First-principles data

[PBE+D3(BJ)] InAl3O6 [Cm], -1% biaxial strain in the (001) plane: hole mass (harmonic mean over directions) = 2.463 m_e, energy relative to the unstrained cell = 1.721 meV/atom, mean in-plane stress, positive in tension = -2.513 GPa
[LDA] Be1 Hg3 Mg3 Se7 [R3m, #160], lattice parameters set to BeMg3Hg3S7 values: hole mass (harmonic mean over directions) = 0.166 m_e
[GGA-PBEsol] BaSr2Ti3O9 [P-3m1], +0.5% biaxial strain in the (0001) plane: hole mass (harmonic mean over directions) = 1.131 m_e, energy relative to the unstrained cell = 0.601 meV/atom, mean in-plane stress, positive in tension = 1.861 GPa
[r²SCAN] Al1 N6 Sc5 [P31m, #157]: hole mass (harmonic mean over directions) = 0.405 m_e
[r²SCAN+rVV10] Pb7 S5 Te2 [C2/m, #12]: hole mass (harmonic mean over directions) = 0.160 m_e
[GGA-PBE] Ge1 O4 Zr1 [Pmn21, #31]: hole mass (harmonic mean over directions) = 1.855 m_e
[r²SCAN+D3(BJ)] Be1 S2 Te1 Zn2 [Imm2, #44]: hole mass (harmonic mean over directions) = 0.479 m_e
[r²SCAN] Ba2LaSbO6 [R-3], +1% biaxial strain in the (0001) plane: hole mass (harmonic mean over directions) = 6.760 m_e, energy relative to the unstrained cell = 2.115 meV/atom, mean in-plane stress, positive in tension = 2.098 GPa